{"compound": "LaMg2SnSi", "space_group": "I4mm", "method": "DFT (r2SCAN)", "n(Sn 5p) per atom summed over filled states": 3.5, "E_F-referenced center of mass of the occupied Sn 5p partial DOS [eV]": -2.52, "n(Si 3p) per atom summed over filled states": 3.6, "E_F-referenced center of mass of the occupied Si 3p partial DOS [eV]": -2.67}
{"compound": "Rb8Sb2Se", "space_group": "Immm, orthorhombic", "method": "r²SCAN+rVV10", "n(Rb 4p) per atom summed over filled states": 6.0, "VBM-referenced center of mass of the occupied Rb 4p partial DOS [eV]": -12.38, "n(Sb 5s) per atom summed over filled states": 1.8, "VBM-referenced center of mass of the occupied Sb 5s partial DOS [eV]": -7.22, "n(Sb 5p) per atom summed over filled states": 4.8, "VBM-referenced center of mass of the occupied Sb 5p partial DOS [eV]": -0.37}
{"compound": "C9H7BrN2O", "space_group": "P2_1/c, monoclinic", "method": "r²SCAN+rVV10", "n(N 2p) per atom summed over filled states": 3.3, "VBM-referenced center of mass of the occupied N 2p partial DOS [eV]": -4.14, "n(Br 4p) per atom summed over filled states": 5.0, "VBM-referenced center of mass of the occupied Br 4p partial DOS [eV]": -2.00}
{"compound": "Pt2La2Te", "space_group": "P4/mbm, tetragonal", "method": "r²SCAN+rVV10", "n(Te 5s) per atom summed over filled states": 1.7, "E_F-referenced center of mass of the occupied Te 5s partial DOS [eV]": -11.79, "n(Te 5p) per atom summed over filled states": 4.3, "E_F-referenced center of mass of the occupied Te 5p partial DOS [eV]": -3.48}